Calculated properties

B3LYP-D4/C-PCM with no outer waters predicts that aqueous-phase [Fe(CN)3(H2O)3]− (octahedral, quintet, ligand bound by 3 C; ligand, in any protonation state: cyanide) (remark: a species may have a lower form) has a highest normal-mode frequency (harmonic) of 3837 1/cm.
B3LYP-D4/C-PCM with no outer waters gives the aqueous species VO(H3SiO4)(OH)(H2O)3⁺ (distorted octahedral, singlet, ligand bound by 1 O, protonated at O ×3; ligand, in any protonation state: silicate) a highest normal-mode frequency (harmonic) of 3828 1/cm.
B3LYP-D4/C-PCM with no outer waters gives [Ni(C6H5N3)(H2O)5]²⁺ in aqueous solution (octahedral, triplet, ligand bound by 1 ring N, protonated at ring N; ligand, in any protonation state: benzotriazole) a highest normal-mode frequency (harmonic) of 3822 1/cm.
B3LYP-D4/C-PCM with no outer waters predicts that [VF3(H2O)3] dissolved in water (octahedral, triplet) has a highest normal-mode frequency (harmonic) of 3827 1/cm.
B3LYP-D4/C-PCM with no outer waters predicts that aqueous-phase [In(HP2O7)(OH)(H2O)3]− (octahedral, singlet, ligand bound by 2 phosphoryl O, protonated at phosphoryl O; ligand, in any protonation state: pyrophosphate) has a highest normal-mode frequency (harmonic) of 3812 1/cm.
B3LYP-D4/C-PCM with no outer waters predicts that the aqueous species Pb(H3SiO4)(H2O)3⁺ (distorted seesaw, singlet, ligand bound by 1 O, protonated at O ×3; ligand, in any protonation state: silicate) has a highest normal-mode frequency (harmonic) of 3830 1/cm.
B3LYP-D4/C-PCM with no outer waters predicts that [As(C3H3O4)(OH)2] dissolved in water (trigonal pyramidal, singlet, ligand bound by 1 carboxyl O, protonated at carboxyl O; ligand, in any protonation state: malonate) has a highest normal-mode frequency (harmonic) of 3748 1/cm.
B3LYP-D4/C-PCM with no outer waters predicts that [Pd(C3H4N2)(H2O)3]²⁺ in aqueous solution (square planar, singlet, ligand bound by 1 ring N, protonated at ring N; ligand, in any protonation state: pyrazole) has a highest normal-mode frequency (harmonic) of 3773 1/cm.
B3LYP-D4/C-PCM with no outer waters gives aqueous-phase [TiCl(OH)4]− (trigonal bipyramidal, singlet) a highest normal-mode frequency (harmonic) of 3791 1/cm.
B3LYP-D4/C-PCM with no outer waters predicts that aqueous [Cu(C2H3N3)(H2O)2]⁺ (distorted T-shaped, singlet, ligand bound by 1 ring N, protonated at ring N; ligand, in any protonation state: 1,2,4-triazole) has a highest normal-mode frequency (harmonic) of 3837 1/cm.
B3LYP-D4/C-PCM with no outer waters predicts that aqueous [TiCl3(OH)(H2O)2] (distorted octahedral, singlet) has a highest normal-mode frequency (harmonic) of 3815 1/cm.
B3LYP-D4/C-PCM with no outer waters predicts that aqueous-phase [VF3(H2O)3]− (octahedral, quartet) has a highest normal-mode frequency (harmonic) of 3826 1/cm.
B3LYP-D4/C-PCM with no outer waters gives aqueous [Zr(C3H2O4)2(H2O)4] (square antiprismatic, singlet, ligand bound by 4 carboxyl O; ligand, in any protonation state: malonate) a highest normal-mode frequency (harmonic) of 3828 1/cm.
B3LYP-D4/C-PCM with no outer waters gives [Zr(C2H3O2)(OH)(H2O)6]²⁺ in aqueous solution (dodecahedral, singlet, ligand bound by 1 carboxyl O; ligand, in any protonation state: acetate) a highest normal-mode frequency (harmonic) of 3821 1/cm.
B3LYP-D4/C-PCM with no outer waters predicts that aqueous [Mn(NH2OH)(H2O)5]²⁺ (octahedral, sextet, ligand bound by 1 O on N, protonated at amine N; ligand, in any protonation state: hydroxylamine) has a highest normal-mode frequency (harmonic) of 3832 1/cm.
B3LYP-D4/C-PCM with no outer waters gives aqueous-phase [As(C3H2O4)(OH)4]− (trigonal bipyramidal, singlet, ligand bound by 1 carboxyl O; ligand, in any protonation state: malonate) a highest normal-mode frequency (harmonic) of 3770 1/cm.
B3LYP-D4/C-PCM with no outer waters predicts that [Zr(H3SiO4)2(OH)2(H2O)3] dissolved in water (pentagonal bipyramidal, singlet, ligand bound by 2 O, protonated at O ×6; ligand, in any protonation state: silicate) has a highest normal-mode frequency (harmonic) of 3854 1/cm.
B3LYP-D4/C-PCM with no outer waters predicts that [Cu(C2H4N4)(H2O)5]²⁺ in aqueous solution (octahedral, doublet, ligand bound by 1 ring N, protonated at ring N; ligand, in any protonation state: 3-amino-1,2,4-triazole) has a highest normal-mode frequency (harmonic) of 3843 1/cm.
B3LYP-D4/C-PCM with no outer waters gives [Hg(NH2OH)(H2O)5]²⁺ in aqueous solution (distorted octahedral, singlet, ligand bound by 1 amine N, protonated at O on N; ligand, in any protonation state: hydroxylamine) a highest normal-mode frequency (harmonic) of 3842 1/cm.
B3LYP-D4/C-PCM with no outer waters predicts that [SnCl2(OH)2(H2O)2] dissolved in water (octahedral, singlet) has a highest normal-mode frequency (harmonic) of 3790 1/cm.
B3LYP-D4/C-PCM with no outer waters predicts that the aqueous species Cr(C6H4O2)(H2O)4⁺ (octahedral, quartet, ligand bound by 2 phenolic O; ligand, in any protonation state: catecholate) has a highest normal-mode frequency (harmonic) of 3810 1/cm.
B3LYP-D4/C-PCM with no outer waters gives aqueous [Fe(C2H3O2)(OH)(H2O)4]⁺ (octahedral, sextet, ligand bound by 1 carboxyl O; ligand, in any protonation state: acetate) a highest normal-mode frequency (harmonic) of 3814 1/cm.
B3LYP-D4/C-PCM with no outer waters gives aqueous [Ga(C2O4)(H2O)4]⁺ (octahedral, singlet, ligand bound by 2 carboxyl O; ligand, in any protonation state: oxalate) a highest normal-mode frequency (harmonic) of 3792 1/cm.
B3LYP-D4/C-PCM with no outer waters predicts that aqueous-phase [Si(C2H2O3)(OH)3]− (trigonal bipyramidal, singlet, ligand bound by 1 alcohol O and 1 carboxyl O; ligand, in any protonation state: glycolate) has a highest normal-mode frequency (harmonic) of 3839 1/cm.